{"compound": "cubic zinc sulfide", "system": "complex of an Ag-for-Zn substitution and a Cl-for-S substitution (AgZn–ClS), charge 0, atom: Cl with 3 Zn at 2.47 Å and 1 Ag at 2.83 Å, part of the defect", "method": "PBEsol ΔSCF on r2SCAN geometries", "remark": "such values missed their lab check, which had only other elements", "Cl 2p core-level binding energy shift relative to substitutional Cl on the S site in charge state +1 [eV]": -0.53}
{"compound": "SiH3SiHSiH3 adsorbed on Si-terminated CoSi2(111) precovered with 2.7 Me-amd per nm²", "system": "1.49 nm² cell, Me-amd: N,N'-dimethylacetamidinate", "method": "RPBE//rev-vdW-DF2", "remark": "the same calculation in rev-vdW-DF2 missed its lab check on clean surfaces; the layer has a lower arrangement that the search missed", "formation energy referenced to gas-phase SiH₄ and H₂ [eV]": 1.72}
{"compound": "Si₂Cl₆/Si-terminated NiSi₂(111) with an Ni precoverage of 15.6 nm⁻²", "system": "A = 1.15 nm²", "method": "optB88-vdW//rev-vdW-DF2", "remark": "the same calculation in rev-vdW-DF2 missed its lab check on clean surfaces", "energy of adsorption (negative = exothermic) [eV]": -1.09}
{"compound": "amorphous In₂O₃", "system": "In atom (bonded to 5 O; 2.80 Å from the defect) at interstitial H (charge -1; as a hydroxyl; nearest metals In at 2.3 Å, In at 2.7 Å, In at 2.7 Å, In at 2.8 Å and In at 3.1 Å)", "method": "LAK on r2SCAN geometries", "remark": "such values missed their lab check, which had only other elements; a learned potential made the glass; it may ionize in a larger cell; metals trap two of the electrons, and in HSE06 such forms are almost never as stable as charge +1; includes a lasting rearrangement of the glass", "¹¹⁵In NMR quadrupolar coupling parameter C_Q [MHz]": 162}
{"compound": "Pd(111) slab, initially bare, with Cl surface coverage of 15.3 atoms per square nanometre", "system": "cell area 0.79 nm²", "method": "r2SCAN+rVV10", "remark": "a rebuilt layer, which a real surface needn't reach; its electronic state is in doubt; r2SCAN+rVV10's magnetism here may be an artefact", "mean Bader charge before modification of surface Pd bonded to 1 Cl of the added atoms [e]": 0.02, "mean net atomic charge (Bader) after modification, surface Pd with 1 added Cl neighbours [e]": 0.09, "average backbond length to Pd before the modification for surface Pd bound to 1 of the added Cl (intact backbonds only) [angstrom]": 2.751, "mean d(Pd–Pd) of intact back bonds, post-modification, surface Pd with 1 added Cl [angstrom]": 2.768}
{"compound": "α-quartz silica", "system": "complex of a Hf-for-Si substitution and a Hf-for-Si substitution (HfSi–HfSi), charge-state-specific ground-state geometry", "method": "HSE06", "remark": "the pair may not be bound; not checked against measurements", "change in defect formation energy at -1.5% volumetric strain under hydrostatic deformation, charge state 0 [meV]": 132, "change in defect formation energy at +1.5% volumetric strain under hydrostatic deformation, charge state 0 [meV]": -125, "ΔE_form (-2% biaxial strain, (001) plane, q = 0) [meV]": 350, "ΔE_form (+2% biaxial strain, (001) plane, q = 0) [meV]": -319, "ΔE_form (-1% strain, uniaxial stress ∥ [100], q = 0, most stable orientation) [meV]": 55, "ΔE_form (+1% strain, uniaxial stress ∥ [100], q = 0, most stable orientation) [meV]": -122}
{"compound": "MoCl₅ on Mo(321) with 5.4 preadsorbed Si atoms per nm²", "system": "A = 1.11 nm²", "method": "optB88-vdW//rev-vdW-DF2", "remark": "the same calculation in rev-vdW-DF2 missed its lab check on clean surfaces; an adsorbed state may be short-lived; it may split as it lands", "energy of adsorption (negative = exothermic) [eV]": -4.17}
{"compound": "bare Cu(100) surface", "system": "surface Cu atom (bonded to 8 Cu, and to O of the adsorbate; 0.1 Å above the adsorbate-free surface's top heavy atom; one of 4 alike) beside intact adsorbed O3, surface concentration Γ = 0.99 nm⁻²", "method": "PBEsol ΔSCF on r2SCAN+rVV10 geometries", "remark": "at best metastable, as a reacted form is lower", "Cu 2p3/2 BE (vs. E_F, one-point calibration to experiment) [eV]": 932.33, "Cu 2p3/2 BE shift from the substrate signal [eV]": -0.48}
{"compound": "gaseous TiCl3(NMe2)", "system": "name: trichloro(dimethylamido)titanium", "method": "B2GP-PLYP-D3(BJ)//ωB97X-D3(BJ)", "remark": "not checked against measurements; the ion is at best metastable", "adiabatic ionization energy [eV]": 8.77}
{"compound": "dimerized Si(100)-(2×1) with one terminal Si-H bond per dimer atom", "system": "etch step (*Si)2(*SiH)Si• + HBr(g) → (*Si)2(*SiH)SiBr + H(g) (the dangling bond taking Br from HBr), in-plane cell area of 1.18 nm²", "method": "r2SCAN+rVV10", "length of the new silicon–bromine bond in the reaction product [angstrom]": 2.25}
{"compound": "1L PbGeSe₂ (SnS-type, Ge/Se upper sublayer, Pb/Se lower sublayer) with a neutral 180° domain wall", "system": "supercell of 6 cells with a pair of walls, initialized on a top-metal row", "method": "LDA", "remark": "not checked against measurements; the wall may be at a saddle, and functionals differ widely", "domain wall energy (negative if stripe domains are favored) [meV/Å]": 34.80, "max. polar off-centering between DWs divided by the monodomain value": 1.08}
{"compound": "amorphous In-Ga oxide (In:Ga = 1:2)", "system": "Ga atom (bonded to 4 O; 3.83 Å from the defect) at an O vacancy holding one H (charge -1; as H on metal; the missing O was bonded to 1 In and 2 Ga; nearest metals Ga at 1.5 Å, In at 1.6 Å, Ga at 2.3 Å, Ga at 3.3 Å and In at 3.4 Å)", "method": "LAK on r2SCAN geometries", "remark": "such values missed their lab check; a learned potential made the glass; metals trap two of the electrons, and in HSE06 such forms are almost never as stable as charge +1", "⁷¹Ga quadrupole coupling constant (C_Q) [MHz]": 10.4}